formula; space group; system; theory; ΔE_hydrolysis (to PH3) [eV per H₂O]
Sr6Na20P3; P-3, No. 147; anion: P; r2SCAN; -1.27
Be2Sr3P2F4; I4/mmm, No. 139; anion: P; r2SCAN; -2.46